Computed values

r2SCAN+rVV10 gives the reaction C2H5* → H* + C2H4(g) (β-hydride elimination; the group's β H atom goes to a surface Ga atom that is bonded to its site) at the two atoms of one dimer (As-C2H5 and bare As) on β2(2×4) GaAs (001) slab with an otherwise bare surface (the dimer is a top one, 2.55 nm² cell) (remark: the saddle covers only part of the step) a transition-state interatomic distance of the H–Ga bond made in the reaction of 1.63 Å, a d(C–H) at the TS (bond cleaved) of 1.80 Å, a TS bond length of the shorter of the two As–C bonds that are cleaved of 2.04 Å, a transition-state interatomic distance of the As–C bond broken in the reaction, larger of two values of 2.92 Å and a minimum possible magnitude of the imaginary frequency at the saddle point of 939 1/cm.